Computed values

* Zn(0001)–Pd2Si(0001) (Fe2P structure) interface: r2SCAN+rVV10 spacing 1.86 Å
* cubic LiBr(100) deposited on hexagonal YCuO2(10-10): r2SCAN+rVV10 work of separation 0.57 J/m², shortest distance across 1.84 Å, interface dipole -0.05 eV